| Compound | System | Theory | Remark | Shortest bond length Ru-Ru [Å] | Longest bond length Ru-Ru [Å] | Bond length Ru-Cl (to the adsorbate) [Å] | Bond length Ru-Si (to the adsorbate) [Å] |
|---|---|---|---|---|---|---|---|
| clean Ru(0001) surface | surface Ru atom (bonded to 9 Ru, and to Cl and Si of the adsorbate; level with the adsorbate-free surface's top heavy atom) beside reacted SiHCl3 (split into Cl2Si (on Ru), H (on Ru) and Cl (on Ru)), surface coverage 0.99 nm⁻² | r2SCAN+rVV10 | other products may be lower | 2.59 | 2.77 | 2.52 | 2.91 |